## amorphous InGaZnO4 (cooled at 270 K/ps), Zn atom (bonded to 4 O at 1.89 to 2.11 Å) (the 2nd highest in coupling of 3 such), defect-free, quenched sample 8
LAK on r2SCAN geometries results
remark: such values missed their lab check; a learned potential made the glass
nuclear quadrupole coupling constant C_Q of ⁶⁷Zn: 27.7 MHz

## amorphous In-Ga-Zn oxide (In:Ga:Zn = 1:1:4), Zn atom (bonded to 3 O; to 4 O without the defect; 1.48 Å from the defect) at an O vacancy (charge 0; the missing O was bonded to 4 Zn; nearest metals Zn at 1.5 Å, Zn at 1.8 Å, Zn at 1.9 Å, Zn at 3.2 Å and Zn at 3.3 Å)
HSE06 on r2SCAN geometries results
remark: such values missed their lab check; a learned potential made the glass
nuclear quadrupole coupling constant C_Q of ⁶⁷Zn: 11.9 MHz

## amorphous In-Zn oxide (In:Zn = 1:3), Zn atom (bonded to 4 O at 1.92 to 2.18 Å), defect-free, quenched sample 3
HSE06 on r2SCAN geometries results
remark: such values missed their lab check; a learned potential made the glass
nuclear quadrupole coupling constant C_Q of ⁶⁷Zn: 29.8 MHz

## amorphous InGaZnO_x (In/Ga/Zn molar ratio 1/1/2), Zn atom (bonded to 5 O; 3.16 Å from the defect) at interstitial H (charge -1; as H on metal; nearest metals In at 1.8 Å, In at 1.9 Å, Zn at 2.2 Å, Zn at 2.9 Å and Zn at 3.2 Å)
HSE06 on r2SCAN geometries results
remark: such values missed their lab check; a learned potential made the glass; usually not the lowest form at this charge; includes a lasting rearrangement of the glass
nuclear quadrupole coupling constant C_Q of ⁶⁷Zn: -6.5 MHz

## amorphous InGaZnO_x (In/Ga/Zn molar ratio 3/1/1), Zn atom (bonded to 4 O at 1.94 to 2.11 Å), defect-free, quenched sample 4
r2SCAN with semicore states results
remark: such values missed their lab check; a learned potential made the glass
nuclear quadrupole coupling constant C_Q of ⁶⁷Zn: 21.9 MHz

## amorphous InGaZnO_x (In/Ga/Zn molar ratio 2/1/2), Zn atom (bonded to 3 O; to 4 O without the defect; 2.55 Å from the defect) at an O vacancy holding one H (charge +1; as H on metal; the missing O was bonded to 2 In and 2 Zn; nearest metals In at 2.1 Å, In at 2.3 Å, Zn at 2.5 Å, Zn at 3.1 Å and In at 3.7 Å)
r2SCAN results
remark: such values missed their lab check; a learned potential made the glass; the sign means little, as η is near 1
nuclear quadrupole coupling constant C_Q of ⁶⁷Zn: 43.6 MHz
quadrupolar asymmetry: 0.99

## amorphous In-Zn mixed oxide with a molar In-to-Zn ratio of 1:5, Zn atom (bonded to 5 O; 3.42 Å from the defect) at interstitial H (charge -1; as H on metal; nearest metals Zn at 1.6 Å, In at 2.1 Å, Zn at 2.6 Å, Zn at 3.2 Å and Zn at 3.2 Å)
LAK on r2SCAN geometries results
remark: such values missed their lab check; a learned potential made the glass; usually not the lowest form at this charge
nuclear quadrupole coupling constant C_Q of ⁶⁷Zn: -20.9 MHz

## amorphous Ga-Zn mixed oxide with a molar Ga-to-Zn ratio of 1:2, Zn atom (bonded to 4 O; 1.61 Å from the defect) at an O vacancy (charge +2; the missing O was bonded to 2 Ga and 2 Zn; nearest metals Zn at 1.6 Å, Zn at 2.1 Å, Ga at 2.4 Å, Ga at 2.9 Å and Zn at 3.1 Å)
r2SCAN results
remark: such values missed their lab check; a learned potential made the glass; includes a lasting rearrangement of the glass
nuclear quadrupole coupling constant C_Q of ⁶⁷Zn: -14.4 MHz
quadrupolar asymmetry: 0.75